| Compound | Space group | Functional | Result |
|---|---|---|---|
| Mg5Hf | P4/mmm | r²SCAN | electric field gradient V_zz at Hf 14.9 ×10²¹ V/m²; η of the EFG at Hf 0.00; unsigned quadrupole coupling constant (QCC) of Hf 1213 MHz; Hf NQR frequency ν_NQR (highest line) 260 MHz |
| La5RuGa2 | Pbam | r²SCAN | electric field gradient V_zz at Ru 12.2 ×10²¹ V/m²; η of the EFG at Ru 0.93; unsigned quadrupole coupling constant (QCC) of Ru 136 MHz; Ru NQR frequency ν_NQR (highest line) 36.4 MHz; electric field gradient V_zz at Ga 2.21 ×10²¹ V/m²; η of the EFG at Ga 1 |